Calculated properties

DFT (LDA) run on AlIn2P3(110) surface [Cmc2_1, orthorhombic], 11.9 Å film finished: conduction band minimum below the vacuum level = 4.10 eV
DFT (LDA) run on Pb3Sn2Se5 [R-3m], (11-20) surface, 8.5 Å film finished: conduction band minimum below the vacuum level = 3.90 eV
HSEsol run on K2NiF4-type Ca2SiO4 [I4/mmm], (100) surface, 5.3 Å film finished: conduction band minimum below the vacuum level = 1.48 eV
mBEEF run on LaNa3Cl6(11-20) surface [R-3, rhombohedral], 10.5 Å film finished: conduction band minimum below the vacuum level = 3.56 eV
DFT-HSE06 run on Ag2PbBr4 [C2/m], (010) surface, 11.2 Å film finished: conduction band minimum below the vacuum level = 3.59 eV
DFT-HSE06 run on ZrBa2Li2S5(010) surface [C2/m, monoclinic], 4.0 Å film finished: conduction band minimum below the vacuum level = 2.44 eV
N12-SX run on GeS2 [Fdd2], (100) surface, 11.9 Å film (remark: doubtful: the cells may differ in a second way, such as a distortion that only some of them made, so their differences needn't come from the stated change) finished: conduction band minimum below the vacuum level = 4.01 eV
r2SCAN+D3(BJ)-ATM run on MgSi2O5(001) surface [Cmcm, orthorhombic], 4.8 Å film finished: conduction band minimum below the vacuum level = 3.73 eV
DFT-r2SCAN run on Sn2CdMgK4(11-20) surface [P-6m2, hexagonal], 5.2 Å film finished: conduction band minimum below the vacuum level = 2.00 eV
BEEF-vdW run on Zr2PtGe2 [P4/mbm], (100) surface, 6.5 Å film finished: conduction band minimum below the vacuum level = 3.73 eV
r2SCAN+D3(BJ)-ATM run on MgSb2F8, neutral F vacancy (site 3 of 3) in a sheet, 33-atom cell (remark: doubtful) finished: conduction band minimum below the vacuum level = 3.57 eV
HISS run on RhAgRb2Cl6(11-20) surface [P-3m1, trigonal], 10.4 Å film finished: conduction band minimum below the vacuum level = 3.89 eV
mBEEF run on KFrI2(10-10) surface [R-3m, rhombohedral], 12.0 Å film finished: conduction band minimum below the vacuum level = 1.94 eV
DFT-HSE06 run on ZnCd2SSe2(110) surface [Cmc2_1, orthorhombic], 6.2 Å film finished: conduction band minimum below the vacuum level = 3.51 eV
DFT-PBEsol run on GaAl2As3 [P3m1], (11-20) surface, 4.0 Å film finished: conduction band minimum below the vacuum level = 3.79 eV
DFT-HSE06 run on HgBeS2(100) surface [Pmn2_1, orthorhombic], 5.5 Å film finished: conduction band minimum below the vacuum level = 3.71 eV
DFT-PBEsol run on ZnCd3MgTe5(11-20) surface [R3m, rhombohedral], 6.8 Å film finished: conduction band minimum below the vacuum level = 3.64 eV
TASK run on Sc2Se3, yttrium substitutional on scandium in a sheet, 1 in 14 finished: conduction band minimum below the vacuum level = 4.44 eV
DFT-PBEsol run on Cd5MgTe6(010) surface [Cm, monoclinic], 13.7 Å film finished: conduction band minimum below the vacuum level = 3.98 eV
vdW-DF3-opt1 run on AgCsBr2, (100) film, about 10 Å thick, with Au for the outermost Ag finished: conduction band minimum below the vacuum level = 3.50 eV
r2SCAN+D3(BJ) run on ordered GaTe0.5S0.5 [P-3m1, trigonal], sheet, 2 layers finished: conduction band minimum below the vacuum level = 4.33 eV
mTASK run on MoLuO4Cl(001) surface [P-1, triclinic], 13.0 Å film finished: conduction band minimum below the vacuum level = 4.91 eV
r2SCAN+D3(BJ) run on Hf3S2SeTe3 [Cm, monoclinic], sheet, 1 layer finished: conduction band minimum below the vacuum level = 4.77 eV
DFT-HSE06 run on Bi3LiO4At2(110) surface [Amm2, orthorhombic], 4.0 Å film finished: conduction band minimum below the vacuum level = 2.94 eV
DFT-PBEsol run on ordered Cd0.5Zn0.5S(010) surface [Pmc2_1, orthorhombic], 20.6 Å film finished: conduction band minimum below the vacuum level = 4.25 eV
GAM run on ZrSnS4, sheet finished: conduction band minimum below the vacuum level = 6.10 eV
DFT-HSE06 run on Pb2Cs2STe2(010) surface [C2/m, monoclinic], 13.1 Å film finished: conduction band minimum below the vacuum level = 1.97 eV
HISS run on Cd4HgSeTe4 [Cm], (010) surface, 4.5 Å film finished: conduction band minimum below the vacuum level = 3.27 eV
HISS run on AlSc4YN6(100) surface [C2/m, monoclinic], 4.7 Å film finished: conduction band minimum below the vacuum level = 2.89 eV
DFT-r2SCAN run on ordered CdSe0.2Te0.8(100) surface [Imm2, orthorhombic], 9.1 Å film finished: conduction band minimum below the vacuum level = 3.81 eV
HSEsol run on Cs4TeHI(100) surface [I4mm, tetragonal], 14.1 Å film finished: conduction band minimum below the vacuum level = 1.33 eV
mBEEF run on Ba5P4(001) surface [Cmce, orthorhombic], 4.2 Å film finished: conduction band minimum below the vacuum level = 1.59 eV